Calculated properties

Formula & Symmetry & Functional & Result \\
\hline
LiCaP7 & P213 & DD-r²SCANH & lowest direct band-to-band transition energy minus band gap in DD-r2SCANH 0.04 eV \\
HfFe2Si2 & Pbcm, #57 & PBE & V/N 13.2 Å³ per atom \\
NiF3 & R-3, #148 & r²SCAN+U & maximum local magnetic moment 1.68 μ_B; μ0M 0.27 T \\
TlCu2Br3 & Cmcm & r2SCAN & V/N 27.2 Å³ per atom \\